First-principles data

1. Ti3Ni3In2Ga (space group Amm2): DFT (LDA) (remark: doubtful: it includes the strain energy of another functional's geometry) energy of mixing ΔE_mix (reference states: TiNiGa and TiNiIn, both in space group P-62m) -1.078 meV per atom